Computed values

harmonic transition-state theory on optB88-vdW//rev-vdW-DF2 predicts that surface decomposition of Mo(OH)* to Mo* + OH* over Mo(111) (remark: the same calculation in rev-vdW-DF2 missed its lab check on barriers) has a log10(k<sub>f</sub>/s⁻¹) at 200 °C of 6.6, a log10(k<sub>f</sub>/s⁻¹) at 300 °C of 7.8, a log10(k<sub>f</sub>/s⁻¹) at 400 °C of 8.7 and a log₁₀(k_−1/s⁻¹), reverse step, per site with θ = 1 for each reacting adsorbate, T = 300 °C of 10.3.
harmonic transition-state theory on rev-vdW-DF2 predicts that the reaction Ti(N(CH3)2)2(Cp)* → Ti(N(CH3)2)(Cp)* + N(CH3)2* on N/Ti-terminated TiN(100) (remark: this method missed its lab check on barriers) has a log10(k<sub>f</sub>/s⁻¹) at 200 °C of 0.2, a log10(k<sub>f</sub>/s⁻¹) at 300 °C of 2.6, a log10(k<sub>f</sub>/s⁻¹) at 400 °C of 4.3 and a log₁₀(k_−1/s⁻¹), reverse step, per site with θ = 1 for each reacting adsorbate, T = 300 °C of 4.8.
harmonic transition-state theory on optB88-vdW//rev-vdW-DF2 gives the elementary step HCpEt* → CpEt* + H* on the (111) surface of rhodium (EtCpH: 1-ethylcyclopentadiene) (remark: the same calculation in rev-vdW-DF2 missed its lab check on barriers) a log10(k<sub>f</sub>/s⁻¹) at 200 °C of 10.1, a log10(k<sub>f</sub>/s⁻¹) at 300 °C of 10.7, a log10(k<sub>f</sub>/s⁻¹) at 400 °C of 11.1, a log₁₀(k_−1/s⁻¹), reverse step, per site with θ = 1 for each reacting adsorbate, T = 300 °C of 4.9 and a log₁₀ of the surface reaction probability per collision from the gas phase at 300 °C of 0.0.
harmonic transition-state theory on rev-vdW-DF2 gives the Langmuir–Hinshelwood step cyclo[CCH(O)CHCHCH](a) + O(a) → cyclo[CCCH(O)CHCH](a) + OH(a) over Ru(10-15) (remark: this method missed its lab check on barriers) a log10(k<sub>f</sub>/s⁻¹) at 200 °C, per site at unit coverages of -2.2, a log10(k<sub>f</sub>/s⁻¹) at 300 °C, per site at unit coverages of 0.4, a log10(k<sub>f</sub>/s⁻¹) at 400 °C, per site at unit coverages of 2.3 and a log₁₀(k_−1/s⁻¹), reverse step, per site with θ = 1 for each reacting adsorbate, T = 300 °C of 1.8.